Computed values

At the DFT (r2SCAN) level, cubic Hf3TiO8 (space group P-43m, cubic) shows an energy of formation of -3.65 eV/atom.

At the rev-vdW-DF2 level, Cd2SSe (space group Cm) shows a volume of 27.9 Å³/atom.

According to SevenNet-l3i5 (machine-learned potential), rhombohedral V2Mn3Si (space group R-3m, rhombohedral) (remark: without LO-TO splitting) has a top optical phonon of 538 cm-1.

According to DFT (PBEsol), VBiO5 (space group C2/c) (+0.75% biaxial strain in the (001) plane) (remark: without LO-TO splitting) has a top optical phonon of 878 cm-1.

At the DFT (PBEsol) level, rhombohedral Cd8S3Se5 (space group R3m, rhombohedral) shows an energy of formation of -0.59 eV/atom.

At the r2SCAN+D3(BJ)-ATM level, tetragonal Ca4Cd4Si3Ge (space group I4mm, tetragonal) shows a volume of 23.0 Å³/atom.

At the hybrid DFT (HSE06) level, tetragonal Hg4S2SeTe (space group I-4, tetragonal) shows a calculated band gap of 0.00 eV.

At the HISS level, tetragonal InNi2Si2 (space group I4/mmm, tetragonal) (same cell size and shape as MgNi2Si2) shows a density of states within about 0.2 eV of the Fermi level of 0.396 states/eV per atom.

According to r2SCANh, orthorhombic Zn3HgSe4 (space group Amm2, orthorhombic) has a calculated band gap of 1.55 eV.

According to WC, LiCa2NS (space group P4/mmm) has a calculated smallest direct gap of 0.979 eV.

According to DFT-LDA, orthorhombic NbMoW (space group Imma, orthorhombic) has a density of states within about 0.2 eV of the Fermi level of 1.214 states/eV per atom.

According to DFT (r2SCAN), tetragonal Li3InMn4Sn4 (space group I4mm, tetragonal) has a density of states within about 0.4 eV of the Fermi level of 0.444 states/eV per atom, a spin polarisation near the Fermi level of -5.74 %, a highest zone-centre vibration of the computed cell of 305.1 cm⁻¹ and a largest spin moment on one atom of 4.133 μB.

According to DFT (PBEsol), tetragonal Au4Ag2ZnCd (space group I4/mmm, tetragonal) (+3% strain applied along the [110] axis) has a volume of 16.9 Å³/atom.

At the hybrid DFT (HSE06) level, rhombohedral La2Sn2Te (space group R-3m, rhombohedral) shows an energy of formation of -1.09 eV/atom.

According to GFN1-xTB (tight binding), tungstenite (tungsten disulfide) (space group P6_3/mmc, hexagonal) ((0001) biaxial strain, ε = -2%) (remark: doubtful: it relaxed to a cell whose proportions differ from the given one's by over 8%) has an energy relative to the unstrained cell of 10.62 meV/atom and a mean in-plane stress, positive in tension of -5.168 GPa.

At the HSE06+D3(BJ) level, monoclinic BiSb3Te4Br4 (space group Cm, monoclinic) shows a mean electron mass of 0.40 m_e.

According to DFT (PBEsol), Mn (space group R-3m) (+2% biaxial strain in the (0001) plane, other dimensions held) (remark: without LO-TO splitting) has a top optical phonon of 280 cm-1.

At the r2SCAN+rVV10 level, CoPd3 (space group Pm-3m) shows a density of states within about 0.4 eV of the Fermi level of 1.065 states/eV per atom, a spin polarisation near the Fermi level of -53.92 % and a largest spin moment on one atom of 2.276 μB. As measured, CoPd3 (phase not stated) has an ordered moment of 2 μB (for Co, neutron diffraction).

According to optB86b-vdW, CaAuPtGe2 (space group I-4m2) has a volume of 19.8 Å³/atom.

At the DFT (r2SCAN) level, B8 magnesium telluride shows a lattice constant a of 4.208 Å, a lattice constant c of 6.865 Å, a density of 4.792 g/cm³, a mean distance to the nearest neighbour of 2.975 Å, a shortest distance from Mg to its first shell of neighbours of 2.975 Å and a longest distance from Mg to its first shell of neighbours of 2.975 Å. Experimentally, MgTe (wurtzite, P63mc) has a density of 3.85 g/cm³.

According to r2SCAN+rVV10, trigonal LiMn3S4F2 (space group P-3m1, trigonal) (+2% strain applied along the [11-20] axis) has a lattice constant a of 3.392 Å, a lattice constant c of 15.75 Å, a density of 3.528 g/cm³, a mean distance to the nearest neighbour of 2.299 Å, a shortest distance from S to its first shell of neighbours of 2.341 Å and a longest distance from S to its first shell of neighbours of 2.588 Å.

According to PET-OMat-S (machine-learned potential), hexagonal dinickel germanide (space group P6_3/mmc, hexagonal) ((11-20) biaxial strain, ε = +1%) has a volume of 12.0 Å³/atom.

According to HSEsol+SOC, tetragonal Ga2SnTe (space group I-42d, tetragonal) has a hole mass (harmonic mean over directions) of 0.067 m_e.

According to DFT (PBEsol), In2NiCu (space group P4/mmm) (on the lattice of Mg2NiCu) has a phonon-limited resistivity at 300 K of 6.8 μΩ cm.

According to r2SCAN+rVV10, Co2HfSi2 (space group Fmmm) has a density of states within about 0.4 eV of the Fermi level of 0.469 states/eV per atom.

According to DFT (r2SCAN), ZnZr (space group P-3m1) (on the lattice of MgZr) has a mean distance to the nearest neighbour of 3.170 Å and a mean distance from the Zn site to its 12 nearest neighbours of 3.193 Å.

At the DFT (PBEsol) level, monoclinic SrCa4CdTe6 (space group C2/m, monoclinic) shows a transverse speed of sound in a polycrystal of 2.128 km/s and an elastic Debye temperature of 223.4 K.

According to DFT (r2SCAN), monoclinic Cu2CdSnSeTe3 (space group Cm, monoclinic) (-3% strain applied along the [010] axis) has a longest distance from Se to its first shell of neighbours of 2.675 Å and a mean transverse strain of 0.921 %.

According to DFT (PBEsol), trigonal BaY2Se3 (space group P-3m1, trigonal) has a lowest optical phonon at the zone centre (negative if imaginary) of 82.80 cm⁻¹.

According to SCAN, chalcopyrite MgSiN2 (space group I-42d) has a volume of 10.5 Å³/atom.

According to DFT (PBEsol), tetragonal Nb2IrZn (space group P4/mmm, tetragonal) has a resistivity times mean free path, ρλ (mean over directions) of 7.599 10⁻¹⁶ Ω m², a resistivity times mean free path, ρλ (in the basal plane) of 6.072 10⁻¹⁶ Ω m², a resistivity times mean free path, ρλ (along c) of 15.29 10⁻¹⁶ Ω m², a Poisson's ratio (Hill average) of 0.299, a longitudinal speed of sound in a polycrystal of 5.225 km/s and a transverse speed of sound in a polycrystal of 2.796 km/s.

At the DFT (r2SCAN) level, rhombohedral CdAs2PbO6 (space group R3, rhombohedral) shows a calculated band gap of 1.31 eV.